Within PBEsol on r²SCAN+rVV10 geometries, a free-standing (101) film of 8 cation layers cut from polar orthorhombic (Pca21) ZrO2 (polar axis c, 1×2 cell, with 1 × (O²⁻ added on the positive face and O²⁻ taken off on the negative face) per 74 Å² cell) (remark: not checked against measurements) is found to have a difference in vacuum energy level, positively poled face minus negatively poled face of 0.20 eV. an unsupported (101) nanosheet comprising 8 cationic layers of orthorhombic Pca21-Hf₀.₅Zr₀.₅O₂ (Ps along c, interleaved Hf and Zr atomic layers, double-sided HF adsorption, 3 per side per 37 Å² cell) was studied in r²SCAN on r²SCAN+rVV10 geometries (remark: not checked against measurements; it may have no barrier to the lower form; sensitive to the arrangement of H; only metastable), where its difference in vacuum energy level, positively poled face minus negatively poled face equals -2.49 eV. Within r²SCAN+rVV10, an unsupported (011) nanosheet comprising 8 cationic layers of orthorhombic Pca21-HfO₂ (polar axis along c, 4 H₂O adsorbed on each surface and 1 H⁺ transferred from the positive to the negative surface per 37 Å² cell) (remark: not checked against measurements; some molecules are loosely bound and turn easily; sensitive to the arrangement of H) is found to have a difference in vacuum energy level, positively poled face minus negatively poled face of 0.79 eV.